{"formula": "Cs5HBr2F2", "sg": "C2/m", "xc": "AM05", "remark": "doubtful: it includes the strain energy of another functional's geometry", "excess enthalpy over a mechanical mixture of C2/m Cs₅HF₄ and C2/m Cs₅HBr₄ [meV per atom]": 40.17}
{"formula": "TiNbSiC", "sg": "P3̄m1", "xc": "PET-OMat-S (machine-learned potential)", "G_H [GPa]": 105.8, "E_Hill [GPa]": 264.6, "C11 [GPa]": 279.8, "C12 [GPa]": 98.20, "C13 [GPa]": 133.7, "C33 [GPa]": 313.8}
{"formula": "zinc-blende AlP", "sg": "F-43m", "xc": "TASK", "computed E_g [eV]": 2.48, "experiment": "band gap 2.45 eV (300 K)"}
{"formula": "InVO4", "sg": "I41/amd", "xc": "HSE06", "computed E_g [eV]": 4.24}
{"formula": "Nb₅Mo", "sg": "P4/mmm", "xc": "PET-MAD-S 1.6 (machine-learned potential)", "remark": "without LO-TO splitting", "ω_max(Γ) [cm⁻¹]": 204}
{"formula": "CaLa2Au", "sg": "R-3m", "xc": "HSE06", "formation energy [eV/atom]": -0.27}
{"formula": "ordered W₀.₅Mo₀.₅Rh", "sg": "Pmmm", "xc": "PET-OMat-S (machine-learned potential)", "formation energy [eV/atom]": -0.17}
{"formula": "BaSrTiTe₄", "sg": "P2₁/m", "xc": "HSE06", "mass density [g/cm3]": 4.987, "average nearest-neighbor distance [Å]": 2.824, "lattice parameter along the a axis [Å]": 7.596, "unit cell dimension b [Å]": 7.592, "c-axis length [Å]": 9.503, "lattice parameter β (conventional cell) [°]": 107.9}
{"formula": "Zr2TiSn", "sg": "P4/mmm", "xc": "optB88-vdW", "mean atomic volume [Å³ per atom]": 20.7}
{"formula": "MoTa₄NbC₆", "sg": "P3m1", "xc": "rSCAN", "DOS within ~0.4 eV of E_F [states/eV per atom]": 0.370}
{"formula": "Mo₈CuAg", "sg": "P1̄", "xc": "r2SCAN", "computed E_g [eV]": 0.00}
{"formula": "ordered In₀.₆Ga₀.₄P₀.₂As₀.₈", "sg": "Imm2", "xc": "PBEsol", "formation energy [eV/atom]": -0.23}
{"formula": "Ta2TiSi3C6", "sg": "P3m1", "xc": "HISS", "computed E_g [eV]": 0.00}
{"formula": "Gd₃ScO", "sg": "Pm3̄m", "xc": "MACE-MPA-0 (machine-learned potential)", "remark": "not the ground state", "formation energy [eV/atom]": -1.16}
{"formula": "CsNa₂SbO₄", "sg": "I4̄2m", "xc": "PBEsol", "formation energy [eV/atom]": -1.59}
{"formula": "HfTaNbAu", "sg": "F-43m", "xc": "HSE06", "bulk modulus [GPa]": 176}
{"formula": "Ga₅P₃Se₃", "sg": "Pmm2", "xc": "LDA", "mean atomic volume [Å³ per atom]": 21.7}
{"formula": "LaAlF₆", "sg": "Fm3̄m", "xc": "PET-MAD-S 1.6 (machine-learned potential)", "remark": "without LO-TO splitting", "ω_max(Γ) [cm⁻¹]": 627}
{"formula": "CSi₃", "sg": "P3m1", "xc": "PBEsol", "formation energy [eV/atom]": 0.28}
{"formula": "PdGeTe", "sg": "Pmn2₁", "xc": "PET-MAD-S 1.6 (machine-learned potential)", "G_H [GPa]": 38.53, "E_Hill [GPa]": 101.5, "ν_VRH": 0.318, "polycrystalline P-wave velocity [km s⁻¹]": 4.301, "polycrystalline shear wave velocity [km s⁻¹]": 2.224, "θ_D from elastic constants [K]": 265.4}
{"formula": "Ta₃Te₄", "sg": "P6₃/m", "xc": "r2SCAN", "mean atomic volume [Å³ per atom]": 26.1}
{"formula": "matlockite-type barium hydride chloride", "xc": "PBEsol", "ε_s": 8.9}
{"formula": "AlGa3S4F4", "sg": "P3m1", "xc": "HSE06+D3", "computed E_g [eV]": 4.83}
{"formula": "NbNi₂", "sg": "Cmcm", "case": "+0.8% equibiaxial strain in (001)", "xc": "rMGGAC", "computed E_g [eV]": 0.00}